Simulation summary

According to DFT (r2SCAN), cubic lithium fluoride (LiF) (Pm-3n) has a net spin moment of 0.00 μ_B/atom.
According to DFT (r2SCAN), rhombohedral cobalt chromium selenide (Co3Cr3Se8) (R-3m) has a net spin moment of 0.21 μ_B/atom.
According to DFT (r2SCAN), orthorhombic yttrium manganese silicide (Y2MnSi2) (Ibam) has a net spin moment of 0.00 μ_B/atom.
According to DFT (PBE), LiCoAsO4 (Pc) has a net spin moment of 0.43 μ_B/atom.
According to DFT (r2SCAN), hexagonal B4 Hf2 N1 Ta1 (P6_3/mmc) has a net spin moment of 0.00 μ_B/atom.
At the DFT (r2SCAN) level, hexagonal Al1 C1 O1 Y1 (P6_3mc) shows a net spin moment of 0.00 μ_B/atom.
At the DFT (r2SCAN) level, tetragonal titanium tungsten oxide (TiW2O6) (P4_2/mnm) shows a net spin moment of 0.00 μ_B/atom.
At the r2SCAN+U level, orthorhombic potassium nickel chloride (KNiCl3) (Pnma) shows a net spin moment of 0.00 μ_B/atom.
At the r2SCAN+rVV10 level, orthorhombic rubidium copper manganese telluride (RbCuMnTe2) (Cmme) shows a net spin moment of 0.00 μ_B/atom.
At the r2SCAN+rVV10 level, tetragonal CsPb2Cl5 (I4/mcm) shows a net spin moment of 0.00 μ_B/atom.
At the DFT (r2SCAN) level, cubic nickel manganese selenide (NiMn2Se4) (Fd-3m) shows a net spin moment of 0.86 μ_B/atom.
According to r2SCAN+U+rVV10, monoclinic As1 Cr1 F8 (C2/c) (remark: the magnetic order is undecided) has a net spin moment of 0.30 μ_B/atom.
At the DFT (r2SCAN) level, SrCu(SeO3)2 (C2/c) (remark: the magnetic order is undecided) shows a net spin moment of 0.00 μ_B/atom.
At the HSE06+D3 level, MnGeP2 chalcopyrite shows a net spin moment of 0.00 μ_B/atom.
According to hybrid DFT (HSE06), CdInAlTe4 (P3m1) has a net spin moment of 0.00 μ_B/atom.
At the DFT (PBEsol) level, orthorhombic silver antimonide (Ag3Sb) (Cmcm) shows a net spin moment of 0.00 μ_B/atom.